| crystal | space group | system | method | result |
|---|---|---|---|---|
| SrAuAs | P-6m2 | - | DFT-HSE06 | mean density of states in a window of roughly ±0.2 eV centred on E$_{F}$ 0.027 states/eV per atom |
| Ga2As2Se3Te3 | P2/m | +1% uniaxial strain along [010] | MS0 | mean density of states in a window of roughly ±0.2 eV centred on E$_{F}$ 0.330 states/eV per atom |
| Al$_{5}$N$_{3}$As$_{2}$ | Cm | - | DFT-r2SCAN | mean density of states in a window of roughly ±0.2 eV centred on E$_{F}$ 0.031 states/eV per atom |
| CrTi$_{2}$ | I4/mmm | -3% equibiaxial strain in (001) | TASK | mean density of states in a window of roughly ±0.2 eV centred on E$_{F}$ 1.462 states/eV per atom; Fermi-surface average of v$_{F}$ 2.669 10⁵ m/s |